DFT-HSE06 run on Al on Hf's site near the interface of amorphous HfO2 on amorphous InGaZn4O7, 1.0 Å into the amorphous HfO2 from interface 1, at a site bonded to 5 O, Fermi level at the VBM of amorphous InGaZn4O7, against fcc Al and hcp Hf (remark: one site in one model; not converged with the cell's size; a hybrid's energy for a metal is a doubtful reference; not checked against measurements) finished: defect formation energy in charge state +1 = 1.78 eV
optB88-vdW//rev-vdW-DF2 run on NiCl on Al/Ni-terminated NiAl(110) at an initial Al adatom coverage of 12.8 × 10¹⁴ cm⁻², slab cell with a surface area of 0.94 nm² (remark: the same calculation in rev-vdW-DF2 missed its lab check on clean surfaces) finished: reaction energy of formation from solid nickel, gaseous HCl and gaseous H2 = -1.67 eV, E_ads − E_ads(clean surface), positive if weaker = -1.09 eV
optB88-vdW//rev-vdW-DF2 run on CH3CHOH adsorbed on Pt(111) (remark: the same calculation in rev-vdW-DF2 missed its lab check) finished: formation energy referenced to gas-phase CH4, H2O and H2 = 1.10 eV
DFT-HSE06 run on interstitial O near the interface of HfSiO4 on Si(001), 0.8 Å into the Si from interface 2, the lower (001) face of Si against HfSiO4, bonded to 2 Si at charge 0, bonded to 1 Hf + 1 Si at charge -2, Fermi level at the VBM of Si, against O2 molecules (remark: one site in one model; not checked against measurements) finished: defect formation energy in charge state 0 = -3.50 eV